Calculated properties

- the reaction MoF6(g) + 3 H2(g) → Mo(s) + 6 HF(g): rev-vdW-DF2 (remark: this method missed its lab check, putting depositions too far uphill) ZPE-uncorrected reaction energy (electronic energies only) 1.44 eV, ΔG at 200 °C with each gas at 1 bar 0.23 eV, ΔG at 300 °C with each gas at 1 bar -0.10 eV, ΔG at 400 °C with each gas at 1 bar -0.42 eV
- amorphous InGaZnO_x (In/Ga/Zn molar ratio 1/2/1), O atom (bonded to 2 In, 1 Ga and 1 Zn; 3.42 Å from the defect) at an O vacancy holding one H (charge +1; as H on metal; the missing O was bonded to 2 In and 1 Ga; nearest metals In at 2.0 Å, In at 2.1 Å, Ga at 3.0 Å, In at 3.3 Å and Zn at 3.3 Å): r2SCAN meta-GGA (remark: not checked against measurements; a learned potential made the glass; without the cell's charged background, about 0.2 eV higher per unit of positive charge; with the core hole its sign may differ) O 1s BE shift (initial state only) vs. mean O BE of the defect-free film -0.13 eV, initial-state chemical shift of the O 1s XPS binding energy from the same atom's defect-free value -0.28 eV
- initially bare α-Al2O3(0001) slab carrying 7.3 adsorbed HF per nm², removal of one surface atom as H2O(g), 1.37 nm² surface cell: RPBE//r2SCAN+rVV10 (remark: not checked against measurements; a rebuilt layer, which a real surface needn't reach; an upper bound) removal energy at the easiest site found, with any ligands taken from the surface 0.97 eV
- OH-terminated α-cristobalite SiO2(101) with 4.9 single Si-OH groups per nm², band of the O-H stretch of OH bonded to Hf (the lower in wavenumber of 2 such; one mode per cell) at the reacting site after the step Hf-O-H* + SiCl4 → Hf-O-SiCl3* + HCl (earlier: HfCl4 binds at O-H and loses Cl as HCl, then H2O replaces the grafted group's Cl with OH, releasing HCl (three times)), cell area 1.6 nm²: rev-vdW-DF2 (remark: such values missed their lab check in r2SCAN+rVV10; the product may have lower forms) ν̃_harm 3688 cm-1
- (2×1) phase of H-capped Si(001), reaction SiH3CH3(g) + H* → SiH2CH3* + H2(g) (exchange with a surface group; the two bonds swap partners) at a surface Ge atom next to Si, 2.36 nm² supercell: HSE06-D3(BJ)//r2SCAN+rVV10 (remark: its k-points omit Γ, so the gap may be too wide) theoretical thin-slab Eg including surface states prior to reaction 2.42 eV, vacuum-referenced highest occupied level of the unreacted slab -5.62 eV, energy of the slab's lowest unoccupied state relative to the vacuum level before reaction -3.20 eV, theoretical band gap Eg of the thin slab with surface states at the transition-state geometry 1.72 eV, theoretical band gap of the thin slab after the reaction step (surface states included, any gas-phase product removed) 2.41 eV, top of the slab's occupied states referenced to vacuum after the step once any gaseous product has left -5.52 eV
- gas-phase ion-pair formation e⁻ + MgCl(NEt2) → Mg(NEt2)⁺ (rearranged) + Cl⁻ + e⁻: PBE0-D3(BJ)//ωB97X-D3(BJ) (remark: not checked against measurements) minimum energy thermochemically required for the reaction at 0 K 7.90 eV
- interstitial Se inside the layer in free-standing monolayer WSe2 (2H) under 2% biaxial tension: r2SCAN+rVV10 with spin–orbit coupling (remark: such values missed their lab check) (+2/+1) defect level above the top of the valence band -0.55 eV, (+2/+1) defect level below the bottom of the conduction band 1.72 eV, charge-state transition energy E(+2/+1) on the absolute vacuum scale -5.72 eV
- wurtzite GaN (space group P63mc), Mn on Ga's site, neutral, 4 unpaired electrons, 1e20 defects/cm³: r2SCAN + T-matrix and Boltzmann transport (remark: this method missed its lab check; leaves out scattering by the defect's spin or reorientation) average inverse relaxation time for phonon-defect scattering at 1 THz (force-constant change ΔK only) 0.23 ns⁻¹, average inverse relaxation time for phonon-defect scattering at 1.5 THz (force-constant change ΔK only) 1.3 ns⁻¹, average inverse relaxation time for phonon-defect scattering at 2 THz (force-constant change ΔK only) 4.4 ns⁻¹, average inverse relaxation time for phonon-defect scattering at 3 THz (force-constant change ΔK only) 45 ns⁻¹, average inverse relaxation time for phonon-defect scattering at 4 THz (force-constant change ΔK only) 48 ns⁻¹, average inverse relaxation time for phonon-defect scattering at 6 THz (force-constant change ΔK only) 30 ns⁻¹
- single Ru atom on freestanding monolayer 1H-WS2 with one W and three adjacent S atoms removed from the upper face, deposited from above, final relaxed position: r2SCAN+rVV10 (remark: this method missed its lab check) h above the central plane of the sheet -0.04 Å
- Ru(0001) surface with a 1/4 ML p(2×2) oxygen adlayer in hcp hollow sites, N atom (bonded to 2 C and Si) of intact adsorbed SiMe3(NEt2), coverage 0.99 × 10¹⁴ cm⁻²: RPBE ΔSCF on r2SCAN+rVV10 geometries (remark: its lab check passed, but had no case like this; the hole is probably overscreened in this small cell) Fermi-referenced N 1s XPS binding energy calibrated to a single measured peak 398.08 eV
- InGaZnO4 in the R3m structure with 11.1% Zr occupancy of the In positions (dopant density 1.4×10²¹ cm⁻³), periodically doped crystal, Ga and Zn segregated by layer, neutral dopants, cell held at the pristine r2SCAN size and shape, no spin-orbit interaction: r2SCAN meta-GGA (remark: not checked against measurements) free-electron density normalized to the dopant density (n/N_dop) 1
- initially bare bixbyite In2O3(111), after replacing 5.1 O per nm² by S, reaction O(surface) + H2S(g) → S(surface) + H2O(g), 1.78 nm² surface cell: HSE06//r2SCAN+rVV10 (remark: not checked against measurements) average reaction energy from zero to this coverage -1.11 eV, incremental reaction energy, averaged from 3.4 per nm² up to this coverage -0.74 eV